Simulation summary

We ran SevenNet-l3i5 (machine-learned potential) on P substituting for O (3-fold site) in YSeO3F in P21/c (1 in 12) and found that its substitution energy is 4.5 eV. We ran PBEsol on a silver-for-platinum substitution in PtAu3 in P-6m2, no. 187 (1 out of 9) (remark: doubtful) and found that its substitution energy is 0.1 eV. When a cobalt-for-rhodium substitution in YRuRh2C in Cmmm, no. 65 (1 out of 12) is calculated with PET-OMat-S (machine-learned potential), the substitution energy is 0.6 eV. We ran PET-OMat-S (machine-learned potential) on an indium-for-silicon substitution in LaZnSi in P6_3/mmc, no. 194 (1 out of 12) and found that its substitution energy is 0.9 eV. When Cu substituting for W in WO3 in Pm-3m (1 in 8) is calculated with PBEsol (remark: doubtful), the substitution energy is 11.8 eV. We ran PET-MAD-S 1.6 (machine-learned potential) on a bismuth-for-scandium substitution in ScZr3O in Pm-3m, no. 221 (1 out of 8) and found that its substitution energy is -0.7 eV. When Bi substituting for Ta in Ba4Ta2O9 in P63/m (1 in 4) is calculated with TPSS (remark: doubtful: it includes the strain energy of another functional's geometry), the substitution energy is 7.5 eV. We ran r2SCAN+rVV10 on a bismuth-for-gold substitution in Au2AgAlTe4 in I-42m, no. 121 (1 out of 8) (remark: doubtful: it includes the strain energy of another functional's geometry) and found that its substitution energy is -0.2 eV. When a tin-for-aluminum substitution (next to 3 Ag and 9 Al) in AgAl in R-3m, no. 166 (1 out of 16) is calculated with LDA (remark: doubtful: it includes the strain energy of another functional's geometry), the substitution energy is 0.8 eV. When a nickel-for-vanadium substitution in hexagonal VB2 (1 out of 8) is calculated with rMS-RPBEl (remark: doubtful: it includes the strain energy of another functional's geometry), the substitution energy is 2.9 eV. When an arsenic-for-silicon substitution (4-fold site) in SrRuSi3 in I4mm, no. 107 (1 out of 27) is calculated with HSE06, the substitution energy is -0.2 eV. We ran r2SCAN+rVV10 on a magnesium-for-bismuth substitution in CaBi2O4 in C2/m, no. 12 (1 out of 8) and found that its substitution energy is -0.8 eV. We ran SCAN+rVV10 on an aluminum-for-boron substitution (6-fold site) in Ru2B3 in P6_3/mmc, no. 194 (1 out of 24) (remark: doubtful: it includes the strain energy of another functional's geometry) and found that its substitution energy is 1.4 eV. When a lead-for-tantalum substitution in Ta2NbN3 in P6_3/mmc, no. 194 (1 out of 16) is calculated with r2SCAN+SOC, the substitution energy is 6.6 eV. When Hf substituting for Ta in TaCoSi in F-43m (1 in 8) is calculated with PBEsol, the substitution energy is 0.2 eV. We ran PBEsol on an indium-for-mercury substitution in ordered Mg0.25Hg0.25Zn0.5S in I-42m, no. 121 (1 out of 4) and found that its substitution energy is 0.3 eV.